Simulation summary

formula & symmetry & functional & bulk modulus B [GPa] \\
\hline
rhombohedral Al₄ZrTi₂O₁₂ & R-3 & rigid-ion Morse (force field) & 254 \\